{"compound": "Au2O3F", "space_group": "R-3m", "method": "SevenNet-0 (machine-learned potential)", "minimum optical phonon frequency ω_min at the Γ point (imaginary modes negative) [cm-1]": -147.6}
{"compound": "Hf3O8Ti", "space_group": "#215", "method": "PBE", "ν_H": 0.392, "polycrystalline longitudinal sound velocity [km s⁻¹]": 5.694, "transverse sound velocity v_t of the polycrystalline aggregate [km s⁻¹]": 2.396, "Debye temperature derived from elastic moduli [K]": 364.3}
{"compound": "Mo2S3Se5W2", "space_group": "#156", "system": "(0001) plane strained biaxially by -0.75%", "method": "GFN1-xTB (tight binding)", "strain energy per atom [meV atom⁻¹]": 1.239, "average of the two in-plane principal stresses (tension taken as positive) [GPa]": -1.452}
{"compound": "CdF4Sr", "space_group": "#123", "method": "PBE", "minimum optical phonon frequency ω_min at the Γ point (imaginary modes negative) [cm-1]": 103.5, "average high-frequency dielectric constant": 2.498, "zero-frequency electronic refractive index (directional average)": 1.581, "birefringence (n_e − n_o)": -0.009}
{"compound": "Pb2TiZrO6", "space_group": "P4mm", "method": "PBE", "remark": "doubtful: it includes the strain energy of another functional's geometry", "formation enthalpy [eV/atom]": -2.36}
{"compound": "Fe2MnPt3Ni2", "space_group": "Cmmm", "method": "WC", "magnetic moment per atom [μB per atom]": 1.41}
{"compound": "Al3B4N7", "space_group": "#8", "system": "under 4 GPa pressure", "method": "r2SCAN+rVV10", "lattice parameter along the a axis [angstrom]": 7.296, "b-axis length [angstrom]": 5.988, "c lattice constant [angstrom]": 7.239, "density [g/cm3]": 2.677, "mean nearest-neighbour distance [angstrom]": 1.513, "shortest N–neighbor distance in the first coordination shell [angstrom]": 1.408}
{"compound": "lithium sulfide (Li2S)", "space_group": "#225", "system": "cell parameters taken from Li2Se", "method": "PBEsol", "direction-averaged hole mass m_h (harmonic mean) [m_0]": 0.761}
{"compound": "FeNdTl7V4", "space_group": "#44", "method": "PBE", "formation enthalpy [eV/atom]": 0.33}
{"compound": "Ti2W", "space_group": "#139", "system": "ε_biax = +1.5% in the (001) plane, all other strains zero", "method": "optB88-vdW", "theoretical E_gap [eV]": 0.00}
{"compound": "InPb2Te5Y", "space_group": "#4", "method": "PBE", "formation enthalpy [eV/atom]": -0.64}
{"compound": "CaCu3Zn2", "space_group": "#65", "system": "(010) plane strained biaxially by -3%", "method": "PET-MAD-S 1.6 (machine-learned potential)", "strain energy per atom [meV atom⁻¹]": 12.56, "average of the two in-plane principal stresses (tension taken as positive) [GPa]": -4.476}